Relaxed structures from a DFT study of interstitial H near the interface of orthorhombic HfO2(100) on amorphous SiO2

They can include metastable forms and reference structures, such as a clean host or a free molecule. Learned potentials proposed many of the starting structures, and made any amorphous part.

A periodic cell (HHf100O348Si74, charge -1), relaxed in HSE06:
523
Lattice="11.312 11.2991 0 -11.2096 11.2991 0 0 0 25.829" pbc="T T T"
O -1.612 7.958 0.042
O -1.561 19.257 0.006
O -0.034 21.512 0.033
O 2.88 6.017 0.147
O -0.089 10.194 0.06
O -4.818 12.485 0.112
O -6.328 7.611 0.211
O 4.934 7.651 0.221
O 6.779 12.358 0.164
O 2.918 17.29 0.164
O 0.357 6.761 0.33
O -4.038 8.815 0.306
O 7.244 8.84 0.26
O 9.334 13.206 0.296
O 0.381 18.043 0.324
O -8.806 10.916 0.383
O 2.451 10.911 0.394
O -1.929 13.218 0.393
O 4.91 15.417 0.428
O -6.306 15.509 0.381
Hf 2.441 13.122 0.945
Hf -2.157 15.347 0.896
Hf 1.114 16.236 0.948
Hf -2.176 4.109 0.962
Hf 1.117 4.967 0.986
Hf -8.8 13.128 0.95
Hf -7.682 9.302 1.086
Hf 3.55 9.287 1.091
Hf -4.409 10.781 1.114
Hf -0.007 8.552 1.22
Hf 0.058 19.86 1.18
Hf 4.616 5.887 1.308
Hf 6.815 10.663 1.275
Hf -5.302 14.141 1.301
Hf 4.67 17.151 1.278
Hf -3.069 7.366 1.425
Hf -0.807 11.87 1.443
Hf 10.486 11.903 1.433
Hf 5.932 14.074 1.365
Hf -3.003 18.665 1.401
O 8.771 10.71 1.752
O 4.268 12.886 1.784
O -6.999 12.962 1.815
O -0.387 3.697 1.856
O -4.709 6.147 1.87
O 1.866 8.418 1.902
O -2.525 10.66 1.88
O -0.35 15.004 1.853
O -4.659 17.525 1.894
O 1.919 19.728 1.893
O 0.955 1.082 2.447
O 2.006 3.379 2.449
O 5.303 10.042 2.399
O -5.864 10.065 2.353
O 0.981 12.379 2.446
O 7.725 14.604 2.427
O -3.542 14.661 2.442
O 2.068 14.685 2.429
O -1.31 19.211 2.549
O -2.405 5.571 2.588
O 3.144 5.555 2.619
O -7.094 7.893 2.638
O -1.366 7.885 2.578
O -2.355 16.912 2.578
O 4.156 7.856 2.655
O -0.26 10.162 2.696
O -4.707 12.342 2.683
O 6.511 12.298 2.731
O 3.29 16.867 2.673
O -0.197 21.485 2.665
O 0.785 17.42 2.943
O 0.706 6.127 2.955
O 7.484 8.668 2.973
O -8.204 10.674 3.002
O 3.012 10.675 3.029
O 5.347 15.267 3.042
O -5.936 15.384 3.012
O -1.485 1.614 3.113
O -3.75 8.506 3.077
O -1.435 12.911 3.132
Hf 0.261 2.83 3.613
Hf -4.235 5.09 3.644
Hf 2.412 7.289 3.616
Hf -6.568 11.819 3.554
Hf 4.636 11.8 3.596
Hf 0.304 14.13 3.598
Hf -4.163 16.405 3.632
Hf 2.482 18.595 3.599
Hf -2.042 9.645 3.724
Hf 9.255 9.661 3.699
Hf -5.611 8.567 3.941
Hf 3.427 4.048 3.99
Hf -1.004 6.275 4.026
Hf 5.642 8.55 3.96
Hf -9.97 10.826 3.959
Hf 1.254 10.829 3.981
Hf -3.287 13.112 4.008
Hf 7.975 13.101 4.016
Hf 3.472 15.349 4.013
Hf -0.939 17.572 3.998
O -0.952 4.216 4.531
O -5.465 6.489 4.48
O 5.819 6.513 4.498
O 1.257 8.745 4.516
O 8.083 11.055 4.531
O -7.701 13.254 4.462
O 3.54 13.256 4.464
O -0.903 15.52 4.522
O 1.317 20.047 4.499
O -3.192 11.059 4.554
O 0.526 1.271 5.009
O -6.202 10.323 5
O 5.055 10.312 5.013
O 0.566 12.578 5.02
O -1.671 19.373 5.038
O 2.756 5.793 5.099
O -1.718 8.058 5.079
O 7.33 14.848 5.056
O -3.935 14.862 5.054
O 2.794 17.102 5.113
O 1.679 3.527 5.216
O -2.828 5.797 5.209
O 3.93 8.049 5.247
O -7.325 8.051 5.234
O 1.725 14.831 5.211
O -2.764 17.106 5.206
O -0.522 21.633 5.239
O -0.586 10.331 5.259
O -5.051 12.601 5.291
O 6.217 12.589 5.312
O 0.188 6.505 5.728
O -4.343 8.795 5.702
O 6.933 8.794 5.677
O -8.798 11.036 5.709
O 2.462 11.042 5.72
O -6.552 15.546 5.716
O 4.707 15.543 5.72
O 0.227 17.81 5.722
O -2.081 13.324 5.762
O 9.19 13.318 5.752
Hf -8.899 13.082 6.249
Hf 0.133 19.892 6.242
Hf -2.188 4.066 6.28
Hf 4.562 6.315 6.259
Hf 0.074 8.591 6.259
Hf 6.832 10.847 6.263
Hf -4.434 10.855 6.261
Hf 2.345 13.087 6.261
Hf -2.138 15.37 6.276
Hf 4.611 17.62 6.253
Hf 1.365 5.103 6.644
Hf -3.175 7.397 6.586
Hf -7.612 9.635 6.588
Hf 3.64 9.635 6.601
Hf -0.892 11.923 6.597
Hf 10.385 11.92 6.588
Hf -5.371 14.169 6.643
Hf 5.888 14.163 6.649
Hf 1.411 16.41 6.64
Hf -3.118 18.695 6.577
O -4.862 6.2 7.109
O 1.916 8.523 7.139
O -4.808 17.508 7.113
O 1.97 19.819 7.124
O -0.36 3.958 7.168
O -2.623 10.787 7.177
O 8.646 10.79 7.163
O -7.091 13.035 7.182
O 4.165 13.033 7.182
O -0.311 15.259 7.166
O 0.835 1.133 7.574
O -1.395 7.927 7.643
O -5.867 10.203 7.638
O 5.395 10.202 7.634
O 0.877 12.431 7.579
O -1.344 19.231 7.623
O 3.145 5.641 7.676
O -3.601 14.728 7.706
O 7.662 14.722 7.705
O 3.198 16.937 7.677
O -2.511 5.66 7.82
O -6.992 7.942 7.835
O 4.266 7.942 7.845
O -0.263 10.17 7.805
O -2.461 16.964 7.817
O -0.206 21.469 7.792
O 1.989 3.375 7.915
O -4.709 12.454 7.943
O 6.553 12.451 7.948
O 2.038 14.672 7.908
O 0.771 6.234 8.341
O -3.756 8.522 8.337
O 7.504 8.531 8.325
O 0.822 17.538 8.336
O -1.515 1.736 8.415
O -8.188 10.777 8.357
O 3.072 10.777 8.366
O -1.468 13.036 8.422
O -5.969 15.242 8.414
O 5.294 15.235 8.416
Hf 2.553 18.697 8.848
Hf 0.187 2.867 8.919
Hf -4.337 5.194 8.886
Hf 2.499 7.396 8.857
Hf -2.066 9.696 8.86
Hf 9.199 9.697 8.85
Hf -6.486 11.934 8.927
Hf 4.775 11.934 8.929
Hf 0.236 14.167 8.92
Hf -4.287 16.495 8.886
Hf -10.035 10.78 9.123
Hf 1.222 10.776 9.13
Hf -1.086 6.392 9.167
Hf -1.036 17.692 9.159
Hf 3.418 4.019 9.328
Hf -5.578 8.669 9.27
Hf 5.684 8.668 9.271
Hf -3.309 13.215 9.326
Hf 7.957 13.212 9.324
Hf 3.468 15.319 9.322
O 1.267 20.028 9.64
O -5.581 6.574 9.674
O 5.679 6.575 9.678
O 1.212 8.726 9.652
O -0.979 4.325 9.816
O -0.931 15.627 9.811
O 8.25 11.213 9.945
O -3.013 11.216 9.954
O -7.686 13.248 9.972
O 3.576 13.249 9.972
O 0.637 1.215 10.083
O 0.691 12.513 10.083
O 2.727 5.81 10.239
O -1.695 8.133 10.223
O -6.115 10.431 10.227
O 5.152 10.431 10.225
O 2.777 17.111 10.233
O -1.643 19.434 10.211
O -0.591 10.337 10.336
O -0.537 21.636 10.326
O -2.878 5.947 10.374
O -3.934 14.999 10.387
O 7.329 14.997 10.387
O -2.827 17.249 10.371
O -7.387 8.165 10.508
O 3.873 8.168 10.519
O 1.603 3.526 10.604
O -5.047 12.749 10.594
O 6.217 12.747 10.594
O 1.652 14.827 10.592
O -4.289 8.919 10.95
O 6.975 8.918 10.947
O 0.006 6.538 11.003
O -6.572 15.589 11.037
O 4.688 15.588 11.031
O 0.057 17.84 10.994
O -2.15 2.198 11.132
O -8.998 10.812 11.093
O 2.26 10.809 11.1
O -2.102 13.5 11.134
Hf 4.447 6.381 11.418
Hf 0.124 8.632 11.418
Hf 4.499 17.677 11.411
Hf 0.18 19.931 11.407
Hf -2.249 4.256 11.468
Hf -9.043 12.846 11.483
Hf 2.219 12.845 11.48
Hf -2.199 15.558 11.466
Hf -4.552 10.926 11.639
Hf 6.712 10.924 11.638
Hf -1.271 11.706 11.649
Hf 9.998 11.705 11.643
Hf 1.234 5.248 11.832
Hf -3.056 7.531 11.816
Hf 1.287 16.551 11.82
Hf -3.002 18.832 11.814
O -4.896 6.332 12.136
Hf -5.317 14.338 12.078
Hf 5.945 14.336 12.071
O -4.844 17.637 12.138
O 1.813 8.212 12.288
Hf -7.918 9.466 12.271
Hf 3.336 9.467 12.288
O 1.869 19.508 12.273
O -0.445 3.976 12.496
O -0.391 15.279 12.483
O 0.284 1.476 12.585
O -2.827 11.048 12.57
O 8.441 11.045 12.562
O 0.334 12.775 12.582
O 3.007 5.793 12.808
O 3.062 17.086 12.801
O -1.394 8.156 12.864
O -0.306 10.288 12.906
O -7.748 12.301 12.932
O 3.515 12.295 12.929
O -1.338 19.458 12.856
O -0.243 21.586 12.897
O -2.499 5.783 12.956
O -6.097 10.355 13.045
O 5.167 10.353 13.046
O -2.446 17.084 12.954
O -6.653 7.712 13.135
O 4.608 7.713 13.146
O -5.133 12.559 13.096
O 6.132 12.558 13.093
O 1.892 3.27 13.244
O 1.95 14.568 13.222
O -3.754 15.088 13.195
O 7.506 15.084 13.193
Si 0.282 2.861 13.392
Si 0.338 14.165 13.379
Si -5.175 7.197 13.546
Si 6.09 7.202 13.549
O -3.986 8.235 13.527
O 7.28 8.239 13.526
O -6.676 14.706 13.558
O 4.588 14.701 13.553
Si -6.432 11.808 13.745
Si 4.833 11.808 13.742
O 0.857 17.128 13.744
O 0.804 5.829 13.754
Si -0.954 9.259 13.992
Si -0.89 20.558 13.984
Si -3.463 5.134 14.11
O -8.534 9.839 14.148
Si -3.407 16.436 14.11
O 2.722 9.841 14.166
Si 2.279 6.109 14.296
Si 3.213 14.793 14.345
Si 2.333 17.401 14.287
Si 3.162 3.498 14.358
O -4.799 5.978 14.589
O -4.741 17.282 14.591
O -0.273 2.666 14.847
O 0.314 8.711 14.813
O -0.197 13.985 14.84
O 0.377 20.002 14.801
O -2.085 9.597 15.098
O 9.197 9.607 15.095
O 2.94 16.165 15.142
Si 1.95 20.201 15.145
O 2.893 4.874 15.15
O 2.537 7.42 15.176
Si 1.886 8.909 15.163
O 2.601 18.713 15.162
O -2.579 4.976 15.449
O -6.458 11.968 15.373
O 4.806 11.972 15.37
O -8.363 13.639 15.449
O 2.888 13.629 15.429
O -2.52 16.277 15.447
O -10.833 11.595 15.969
O 0.43 11.602 15.96
Si -0.25 1.759 16.18
Si -0.175 13.075 16.17
Si -7.119 13.119 16.335
Si 4.127 13.119 16.325
O -1.785 7.351 16.415
O -1.735 18.656 16.41
O -6.174 14.445 16.493
O 5.057 14.456 16.488
Si -2.084 8.94 16.592
O -1.728 12.886 16.563
O 9.51 12.854 16.582
Si -2.014 20.247 16.588
Si -1.887 5.768 16.69
O 1.8 9.518 16.684
Si -1.827 17.071 16.685
O 1.875 20.809 16.665
O -0.494 5.018 17.036
O -0.43 16.327 17.027
Si 0.564 10.462 17.128
Si 0.644 21.748 17.125
O 7.492 14.383 17.25
O 0.525 2.628 17.298
O 0.607 13.943 17.284
O -3.742 14.38 17.274
O -3.508 9.144 17.391
O 7.77 9.179 17.38
O -0.846 9.665 17.366
O -0.765 20.95 17.366
Si -5.2 14.889 17.701
Si 6.037 14.895 17.693
O -7.537 12.694 17.847
O 3.704 12.686 17.834
Si -2.545 13.475 17.819
Si 8.679 13.475 17.815
Si -0.243 3.809 18.097
O -2.68 5.568 18.066
Si -0.162 15.119 18.087
O -5.15 16.467 18.083
O 6.098 16.467 18.097
O -2.614 16.871 18.064
O -10.32 11.263 18.483
O 0.867 11.297 18.484
O -3.162 12.246 18.642
O -1.603 3.103 18.66
O 8.025 12.281 18.667
O -1.512 14.404 18.662
Si 7.044 8.93 18.838
Si -4.214 8.91 18.862
Si -3.916 17.122 18.943
Si -3.973 5.808 18.961
O -5.672 14.073 19.008
O 5.563 14.071 18.994
O 5.432 9.074 19.135
O 7.269 7.394 19.212
O -5.824 9.057 19.162
O 0.623 4.306 19.335
O -3.988 7.375 19.257
Si -6.966 13.161 19.312
Si 4.269 13.161 19.298
O 0.718 15.63 19.311
O 1.249 6.871 19.663
O 1.314 18.2 19.672
O -3.487 9.935 19.874
O 7.765 9.944 19.87
O 10.038 11.263 19.95
Si 8.461 11.392 19.938
Si 0.379 22.233 19.941
O 0.521 9.333 20.024
Si 0.31 10.914 19.952
Si -2.807 11.392 19.961
O -1.231 11.248 20.088
O -6.499 11.857 20.112
O 4.743 11.865 20.109
O 0.576 20.658 20.096
O 3.303 13.967 20.337
Si 1.211 16.733 20.348
O -3.842 5.056 20.375
Si 1.118 5.417 20.363
O -8.194 8.721 20.399
O 3.057 8.704 20.368
O -7.924 13.972 20.354
O -3.787 16.406 20.371
Si 1.522 8.208 20.537
Si -6.588 8.79 20.591
Si 4.662 8.79 20.559
Si 1.586 19.524 20.568
O 2.578 5.081 20.919
O 2.686 16.404 20.883
O 1.056 11.706 21.124
O -10.267 11.778 21.126
O -3.301 12.214 21.224
O 5.113 15.609 21.199
O -6.175 15.716 21.163
O -6.082 7.441 21.333
O 5.182 7.453 21.309
O 8.06 12.175 21.266
Si 3.546 3.91 21.406
Si 3.59 15.191 21.396
Si -4.667 15.956 21.644
O 0.241 16.802 21.645
O 0.141 5.523 21.651
O -6.209 9.928 21.682
O 5.032 9.924 21.657
Si -6.532 11.499 21.697
Si 4.726 11.494 21.687
Si 6.614 15.9 21.662
O 1.042 7.933 22.061
O 1.117 19.217 22.088
O -4.035 14.594 22.172
O 7.289 14.556 22.223
O -7.975 11.747 22.315
O 3.312 11.761 22.357
Si -4.003 13.013 22.409
Si 7.297 12.964 22.41
Si -9.538 11.98 22.539
O -5.497 12.4 22.535
O 5.803 12.367 22.51
Si 1.734 11.941 22.553
O -4.784 5.751 22.798
Si 0.434 6.621 22.815
O -4.729 17.097 22.794
Si 0.502 17.897 22.818
Si -5.805 7.009 22.872
Si 5.449 7.045 22.858
O 3.368 3.661 23.002
O 3.37 14.954 22.987
O 1.378 2.152 23.142
O 1.409 13.411 23.142
O 4.071 6.716 23.612
O -10.026 10.892 23.646
O 4.129 17.981 23.631
O -0.913 6.761 23.684
O -5.069 8.18 23.734
O 6.155 8.239 23.718
O 1.247 10.857 23.662
O -3.127 12.806 23.725
O -0.861 18.039 23.662
O 1.61 6.225 23.828
O 8.132 12.708 23.773
O 1.664 17.498 23.846
Si 2.509 2.851 24.119
Si 2.531 14.13 24.108
Si 2.817 6.961 24.639
Si 2.87 18.241 24.655
O -7.912 13.026 24.94
O 3.346 13.029 24.938
O 2.651 8.483 25.149
Si -5.383 8.642 25.233
Si 5.868 8.681 25.227
Si 1.145 11.041 25.247
Si -10.107 11.063 25.234
Si -1.078 17.707 25.25
O 2.696 19.763 25.157
Si -1.108 6.421 25.273
Si -3.31 12.921 25.317
Si 7.96 13.213 25.271
O 1.888 3.575 25.492
O -0.613 4.782 25.527
H -3.005 11.32 25.463
O 1.903 14.854 25.472
O -0.582 16.064 25.49
O -6.073 10.062 25.569
O 5.205 10.103 25.625
O 7.463 14.706 25.63
O -3.749 14.559 25.653
O 0.585 1.224 25.756
O -2.654 5.872 25.816
O 0.629 12.503 25.761
O -2.624 17.169 25.794
